Relaxed structures from a DFT study of a free-standing 1.08 nm diameter [2-1-10] nanowire of Ta2N (P-3m1); 21 atoms per repeat

They can include metastable forms, forms that only their symmetry keeps from distorting, and reference structures, such as a clean host or a free molecule. Many lattices were held, and may come from another functional.

A wire (7 N and 14 Ta atoms), relaxed in PBEsol:
21
Lattice="3.0754 0 0 0 22.2 0 0 -11.1 19.2258" pbc="T F F"
Ta 1.538 6.182 6.121
Ta 0 8.802 6.17
Ta 0 3.589 6.297
N 1.538 2.449 7.268
N 0 5.377 7.346
N 1.538 7.96 7.332
N 0 10.423 7.411
Ta 1.538 4.443 8.521
Ta 1.538 9.702 8.454
Ta 0 1.868 8.61
Ta 0 7.08 8.579
Ta 1.538 0.962 10.899
Ta 0 3.517 10.888
Ta 1.538 6.144 10.915
Ta 0 8.717 10.877
N 1.538 2.678 12.108
N 0 5.244 12.116
N 1.538 8.132 12.194
Ta 0 1.847 13.22
Ta 0 7.008 13.167
Ta 1.538 4.423 13.375

A wire (7 N and 14 Ta atoms), relaxed in r2SCAN:
21
Lattice="3.0754 0 0 0 22.2 0 0 -11.1 19.2258" pbc="T F F"
Ta 1.538 6.182 6.076
Ta 0 8.819 6.132
Ta 0 3.589 6.273
N 1.538 2.421 7.239
N 0 5.403 7.342
N 1.538 7.971 7.323
N 3.075 10.436 7.395
Ta 1.537 9.73 8.449
Ta 1.538 4.435 8.506
Ta 0 1.837 8.603
Ta 0 7.092 8.596
Ta 1.538 0.941 10.904
Ta 0 3.505 10.872
Ta 1.538 6.142 10.918
Ta 0 8.735 10.886
N 1.538 2.673 12.127
N 0 5.218 12.127
N 1.538 8.157 12.22
Ta 0 7.001 13.187
Ta 0 1.84 13.263
Ta 1.538 4.421 13.433

A wire (7 N and 14 Ta atoms, net moment 1 μB), relaxed in r2SCAN:
21
Lattice="3.0754 0 0 0 22.2 0 0 -11.1 19.2258" pbc="T F F"
Ta 1.538 6.188 6.087
Ta 0 8.851 6.118
Ta 0 3.589 6.278
N 1.538 2.422 7.243
N 0 5.407 7.341
N 1.538 7.987 7.319
N 3.075 10.462 7.396
Ta 1.537 9.75 8.44
Ta 1.538 4.464 8.515
Ta 0 1.858 8.594
Ta 0 7.114 8.585
Ta 1.538 0.89 10.928
Ta 0 3.454 10.893
Ta 1.538 6.112 10.906
Ta 0 8.728 10.868
N 0 5.198 12.111
N 1.538 2.649 12.154
N 1.538 8.155 12.209
Ta 0 7.007 13.167
Ta 0 1.82 13.298
Ta 1.538 4.446 13.422
